Simulation summary

Crystal & Symmetry & System & Functional & Remark & Surface formation energy [J/m²] \\
\hline
Co$_6$Pd & I4/mmm, #139 & (100) surface plane, t$_{film}$ = 3.8 Å & PET-OMat-S (machine-learned potential) & - & 2.25 \\
Sr$_4$Ag & I4/m, #87 & (001) surface plane, t$_{film}$ = 6.0 Å & HSE03 & doubtful: it includes the strain energy of another functional's geometry & 0.44 \\
Mg$_4$ScZn$_5$ & P4/mmm, #123 & (101) surface plane, t$_{film}$ = 12.8 Å & MACE-MPA-0 (machine-learned potential) & - & 0.94 \\
CuIn$_5$ & I4/mcm, #140 & (100) surface plane, t$_{film}$ = 7.0 Å & r²SCAN & - & 0.51 \\
Au5Ag6Zn & Immm & (001) surface, 6.0 Å film & GGA-PBEsol & - & 1.15 \\
Pb2CdSe3 & P-3m1 & (10-10) surface, 10.9 Å film & PET-OMat-S (machine-learned potential) & - & 0.31 \\
lacunar spinel V4GaSe8 & F-43m & (001) surface, 5.0 Å film & r²SCAN & - & 0.34 \\
TiNb$_2$Ru$_3$ & P-3m1, #164 & (10-10) surface plane, t$_{film}$ = 11.4 Å & r²SCAN & - & 2.36 \\
Fe$_2$Al & P-3m1, #164 & (0001) surface plane, t$_{film}$ = 10.2 Å & HSE & doubtful: it includes the strain energy of another functional's geometry & 2.62 \\
Cs4Cl3Br & I4/mmm & (100) surface, 10.5 Å film & GGA-PBEsol & - & 0.09 \\
Fe$_2$Ni$_5$ & R-3m, #166 & (11-20) surface plane, t$_{film}$ = 3.7 Å & EAM (force field) & - & 1.99 \\
LaRu$_2$Sb$_2$ & I4/mmm, #139 & (101) surface plane, t$_{film}$ = 12.3 Å & r²SCAN & - & 1.26 \\
SrMg$_2$CrN$_4$ & Pmn2$_1$, #31 & (110) surface plane, t$_{film}$ = 8.8 Å & SevenNet-0 (machine-learned potential) & - & 0.65 \\
ScAu$_2$Zn & Fm-3m, #225 & (110) surface plane, t$_{film}$ = 6.9 Å & PET-MAD-S 1.6 (machine-learned potential) & - & 1.17 \\
Nb$_2$Mo & I4/mmm, #139 & (001) surface plane, t$_{film}$ = 14.6 Å & WC & doubtful: it includes the strain energy of another functional's geometry & 2.81 \\
Au$_3$Cu & R-3m, #166 & (11-20) surface plane, t$_{film}$ = 8.5 Å & HSEsol & doubtful: it includes the strain energy of another functional's geometry & 1.31 \\
beta′-AgCd & - & (110) surface plane, t$_{film}$ = 11.7 Å & DFT-LDA & - & 1.03 \\
fluorite-type PtSn$_2$ & - & (311) surface plane, t$_{film}$ = 9.7 Å & DFT-LDA & doubtful: it includes the strain energy of another functional's geometry & 0.96 \\
AgCu$_9$ & Pmmm, #47 & (110) surface plane, t$_{film}$ = 6.3 Å & WC & doubtful: it includes the strain energy of another functional's geometry & 1.80 \\
AuSnSb & P213 & (001) surface, 10.0 Å film & PET-OMat-S (machine-learned potential) & - & 0.36 \\
GaAl$_3$As$_2$Sb$_2$ & P3m1, #156 & (11-20) surface plane, t$_{film}$ = 6.3 Å & HSE & - & 0.58 \\
VAlO$_3$ & P2$_1$/m, #11 & (010) surface plane, t$_{film}$ = 12.2 Å & r2SCAN+D3(BJ)-ATM & not the ground state; doubtful: it includes the strain energy of another functional's geometry & 1.70 \\
orthorhombic lanthanum yttrium oxide & Pnma, #62 & (100) surface plane, t$_{film}$ = 6.0 Å & GGA-PBEsol & - & 1.05 \\
Au$_4$In$_2$Sb & R-3m, #166 & (10-11) surface plane, t$_{film}$ = 9.4 Å & GGA-PBEsol & - & 0.55 \\
Ti4GaSn & P-6m2 & (11-20) surface, 4.6 Å film & TM & doubtful: it includes the strain energy of another functional's geometry & 1.87 \\
ZrMnGe2 & P4/nmm & (100) surface, 11.2 Å film & r2SCAN+rVV10 & doubtful: it includes the strain energy of another functional's geometry & 1.93 \\
cadmium sulfide (CdS) & P4$_2$/mnm, #136 & (101) surface plane, t$_{film}$ = 10.7 Å & HSE & - & 0.42 \\
Al$_5$Se$_8$ & F-43m, #216 & (001) surface plane, t$_{film}$ = 15.6 Å & r²SCAN & - & 0.12 \\
YRh2Zn2 & P4/mbm & (100) surface, 14.4 Å film & PET-MAD-S 1.6 (machine-learned potential) & - & 1.82 \\
La2Sc2Bi2P & I4/mmm & (100) surface, 12.1 Å film & HSE & doubtful: it includes the strain energy of another functional's geometry & 0.76 \\
Al$_2$NP & R3m, #160 & (11-20) surface plane, t$_{film}$ = 3.5 Å & GGA-PBEsol & - & 0.53 \\
Sr$_2$Ti$_2$As$_2$OF$_2$ & I4/mmm, #139 & (100) surface plane, t$_{film}$ = 8.0 Å & PET-OMat-S (machine-learned potential) & - & 0.87 \\